Crystal, Theory, Remark, Vth change [V], Added thickness [angstrom], ΔE per cation vs. crystalline oxide [eV]
amorphous SiO2/largely crystalline HfO2 with an oxide layer of 50% Ba and 50% La, r2SCAN meta-GGA, a learned potential made the glass, -1.017, 3.024, -1.061
amorphous-SiO2/mostly crystalline HfO2 interface with an oxide layer of B and Ca in a 50:50 ratio, r2SCAN meta-GGA, a learned potential made the glass, -0.657, 2.082, -0.391
amorphous SiO2/largely crystalline HfO2 with an oxide layer of 75% Lu and 25% Zr, r2SCAN meta-GGA, a learned potential made the glass, -0.255, 2.543, 0.210
amorphous-SiO2/mostly crystalline HfO2 interface with an oxide layer of Ca and In in a 75:25 ratio, r2SCAN meta-GGA, a learned potential made the glass, -0.703, 2.115, -0.408